First-principles data

Task: estimate the detailed balance with unit sticking on rev-vdW-DF2 result for adsorbed CH3CH2CH2CH3 on Mo(110) (remark: this method missed its lab check on binding energies).
Answer: base-10 logarithm of the desorption rate constant in s⁻¹ at 200 °C 10.6, base-10 logarithm of the desorption rate constant in s⁻¹ at 300 °C 11.4 and base-10 logarithm of the desorption rate constant in s⁻¹ at 400 °C 12.0

Task: estimate the detailed balance with unit sticking on optB88-vdW//rev-vdW-DF2 result for atomic Cl adsorbed on Mo/Si-terminated tetragonal MoSi2(110) (remark: the same calculation in rev-vdW-DF2 missed its lab check on binding energies).
Answer: base-10 logarithm of the desorption rate constant in s⁻¹ at 200 °C -25.2, base-10 logarithm of the desorption rate constant in s⁻¹ at 300 °C -18.4 and base-10 logarithm of the desorption rate constant in s⁻¹ at 400 °C -13.6